Computed values

formula & symmetry & case & method & remark & result & measured \\
\hline
CaVZnF6 & P312 & +3.6% biaxial strain in the (0001) plane & HSE06 hybrid DFT & - & lattice strain perpendicular to the (0001) planes -5.296 % & - \\
BaAu3Ga & I4mm, no. 107 & - & LDA (VWN) & - & density of states within about 0.2 eV of the Fermi energy 0.444 states/eV per atom & - \\
ordered In0.75Al0.25Sb & Amm2, no. 38 & - & PBEsol+D3(BJ) & doubtful: it includes the strain energy of another functional's geometry & E_f 0.0 eV/atom & - \\
KBi2NbO6 & C2/m, no. 12 & - & PBE0 & - & calculated energy band gap 4.9 eV & - \\
aluminum arsenide (AlAs) & - & - & LDA (VWN) & - & calculated energy band gap 1.4 eV & band gap 2.13 eV (zincblende, 300 K, indirect) \\
ordered Zr0.5Ti0.5Ni3 & Cmmm, no. 65 & - & r2SCAN meta-GGA & - & crystal density 8.371 g/cm^3; mean nearest-neighbor separation 2.520 Å; a-axis lattice constant 5.140 Å; b lattice parameter 7.343 Å; lattice parameter c 5.164 Å; mean bond length at the Ti site for 12-fold coordination 2.565 Å & - \\
BaMgAl3 & I-4m2, no. 119 & in the BaMgGa3 lattice & HISS & - & density of states within about 0.2 eV of the Fermi energy 0.280 states/eV per atom & - \\
CuAgWS4 & I222, no. 23 & - & HSE06 hybrid DFT & - & calculated energy band gap 2.3 eV & - \\
sodium thioarsenate (Na3AsS4) & Pmn21, no. 31 & - & GGA-PBEsol & - & compression modulus 23 GPa & - \\
CrPd2Zn & Fmmm & - & MACE-MPA-0 (machine-learned potential) & - & Debye characteristic temperature from elastic data 357.2 K & - \\
GeSi5N8 & F-43m & - & G0W0+BSE & - & RI at 589 nm (incl. excitons) 2.279 & - \\
HfCo5 & Cmmm, no. 65 & - & r2SCAN meta-GGA & - & E_f -0.1 eV/atom & - \\
Ta2Ti5 & I4/mmm, no. 139 & - & HSE06 hybrid DFT & - & volume 17 Å³ per atom & - \\
Ag2BiGaS4 & I-4, no. 82 & in the Ag2BiGaSe4 lattice & r2SCAN meta-GGA & - & mean nearest-neighbor separation 2.504 Å; mean bond length between the S site and its 4 nearest neighbours 2.650 Å & - \\
ZrCoAs & F-43m, no. 216 & - & SCAN0 & - & calculated direct band gap 3.800 eV & - \\
Ba3MoO6 & C2/m, no. 12 & (010) in-plane biaxial strain of +2% & r²SCAN+D3(BJ) & - & static dielectric constant ε0 38 & - \\